First-principles data

Calculations on the (010) surface of Nb3CN2 (Immm) (4.4 Å film) with DFT-PBE yield a work function φ of 3.2 eV.

Calculations on a film with its surfaces parallel to the (100) planes of MnAlGe (about 8 Å thick) with DFT (r2SCAN) yield a DOS within ~0.2 eV of EF of 0.366 states/eV per atom, a near-EF spin polarization of -23.54 % and a maximum atom-resolved spin moment of 3.248 μB.

Calculations on a neutral native B interstitial in B6P (R-3m, No. 166) (28-atom cell, P-rich) with RPBE (remark: doubtful: it includes the strain energy of another functional's geometry) yield a formation energy of 5.5 eV.

Calculations on a film with its surfaces parallel to the (100) planes of Cu3In2AlO6 (about 14 Å thick (on the ordered crystal's own axes)) with hybrid DFT (HSE06) yield a calculated bandgap energy of 1.3 eV.

Calculations on rock-salt HfC with DFT (LDA) yield a calculated bandgap energy of 0.0 eV.

With DFT-PBEsol, we obtain for LaCu2Si2(100) surface (I4/mmm, No. 139) (4.1 Å film) a DOS within ~0.2 eV of EF of 0.411 states/eV per atom.

Calculations on GaAl2As3(100) surface (I-4m2, No. 119) (10.0 Å film) with DFT (r2SCAN) yield a calculated bandgap energy of 1.0 eV.

With DFT (LDA), we obtain for AlCu(11-20) surface (R-3m, No. 166) (6.9 Å film) a work function φ of 4.5 eV.